DFT results

Compound & Space group & Case & Theory & Remark & Defect–dislocation binding energy for q = -1, positive for attraction [eV] \\
\hline
aluminum antimonide & F$\bar{4}$3m, No. 216 & C_Sb substitutional defect at a 30° Shockley partial with Sb core, Burgers vector 1/6⟨112⟩, line along ⟨110⟩, glide plane (111), core structure: glide set, with its core atoms paired along the line, one defect per 17.5 Å of line & r2SCAN & this method missed its lab check in Si; includes the potential of a charged line, which depends on the cell & 0.73 \\